DFT results

## ScPt (space group Pm-3m), on the lattice of ScAg
PBEsol results
average distance from each atom to its closest neighbor: 2.931 Å
Pt-site bond length averaged over the 8 nearest neighbours: 2.931 Å

## LuSc3Ga2Al2O12 (space group R3)
revTPSS results
computed bandgap energy: 4.42 eV

## trigonal HfWS2Te2 (space group P3m1), cell parameters taken from WMoS2Te2
rev-vdW-DF2 results
computed bandgap energy: 0.00 eV

## orthorhombic Mn3O4 (space group Fdd2), -2.4% strain along [001], no Poisson relaxation
PET-OMat-S (machine-learned potential) results
remark: doubtful
strain energy: 3.766 meV/atom
σ_uniaxial (tensile > 0): -4.076 GPa

## alpha-Rh2O3
SevenNet-0+D3(BJ) (machine-learned potential) results
frequency of the lowest Γ-point optical mode (negative values denote imaginary frequencies): 114.8 1/cm

## rhombohedral IrTiO3 (space group R3c)
MACE-MPA-0 (machine-learned potential) results
volume per atom: 10.6 Å^3/atom

## AlCuTe2, two-dimensional structure, +6% in-plane uniaxial strain perpendicular to the shortest lattice vector
optB88-vdW results
direction-averaged hole mass mh (harmonic mean): 0.417 mₑ
strain energy: 22.67 meV/atom
in-plane uniaxial stress (+ tensile, − compressive): 2.728 N/m

## orthorhombic Mg3HgS2Se2 (space group Cmm2)
PET-OMat-S (machine-learned potential) results
incompressibility: 48 GPa